First-principles data

Compound  Symmetry  System  Functional  Remark  Result
Sc3In3GaN7  R3m, #160  -  DFT-PBEsol  -  volume 11.5 Å³ per atom
AgGaSe2O8  C2/m, #12  -  DFT (r2SCAN)  -  static dielectric constant 8.7
Cs3TaS4  I-43m, #217  on the lattice of Tl3TaS4  DFT (r2SCAN)  -  static dielectric constant 6.6
HfMo3SSe5Te2  Pm, #6  -  DFT (LDA)  -  density of states within about 0.4 eV of the Fermi level 0.342 states/eV per atom
strontium yttrate (SrY2O4)  Cmcm, #63  -  DFT-PBEsol  doubtful  hole mass (harmonic mean over directions) 1.391 m_e
ordered Zn2Ta0.5Nb0.5N3  C2, #5  -  HISS  -  transverse speed of sound in a polycrystal 3.115 km/s; elastic Debye temperature 451.0 K
BaCrNiAs2  I-4m2, #119  +1.2% biaxial strain in the (100) plane  DFT-PBEsol  -  volume 20.1 Å³ per atom
IrRhZnSi  F-43m  -  DFT (r2SCAN)  -  electron-phonon coupling constant λ 0.449; electrons' mean free path at 300 K 15.39 nm
In3BP3Sb  Amm2, #38  -  AM05  -  formation energy -0.01 eV per atom
Cs2Mg3SiAs4  C222, #21  -  DFT-PBEsol  -  volume 27.6 Å³ per atom
Y2NiZnSi2  Pmm2  at 2.5 GPa  hybrid DFT (HSE06)  -  density of states within about 0.2 eV of the Fermi level 0.406 states/eV per atom
PtS2Cl6  P-1, #2  at 2 GPa  rVV10  without LO-TO splitting  highest zone-center phonon 450 cm⁻¹